| compound | space group | case | method | remark | result |
|---|---|---|---|---|---|
| V2N | P-31m | Pd migration by the interstitial mechanism | r2SCAN | - | Bader charge of Pd (in the lowest state) -1.38 e; magnetic moment of Pd (in the lowest state) 0 μB; relaxation volume (in the lowest state) 19.7 Å³; shortest Pd-V distance (in the lowest state) 2.24 Å |
| bare Pd(111) | - | surface Pd atom (bonded to 9 Pd, and to Mo of the adsorbate; 0.1 Å above the adsorbate-free surface's top heavy atom) beside intact adsorbed MoO2Cl2, coverage 0.95 per nm² | r2SCAN on r2SCAN+rVV10 geometries | at best metastable, as a reacted form is lower | Bader charge of Pd (ground state) -0.21 e; Bader charge of Pd (with the core hole, counting its charge) -0.01 e |
| WSi2 | I4/mmm | Pd on W's site | r2SCAN | - | Bader charge of Pd -0.59 e; magnetic moment of Pd 0 μB; relaxation volume 2.7 Å³; shortest Pd-Si distance 2.63 Å; shortest Pd-W distance 3.23 Å |
| W2C | P-31m, No. 162 | Pd substituting for W (PdW) | r2SCAN | - | Bader charge of Pd -0.16 e; magnetic moment of Pd 0 μB; relaxation volume 1.4 Å³; shortest Pd-C distance 2.12 Å |
| NbC | Fm-3m, No. 225 | vacancy-mediated Pd diffusion, substitutional on the Nb site, paired with V_Nb | r2SCAN | - | Bader charge of Pd (in the lowest state) 0.46 e; magnetic moment of Pd (in the lowest state) 0 μB; relaxation volume (in the lowest state) -2.9 Å³; shortest Pd-C distance (in the lowest state) 2.17 Å |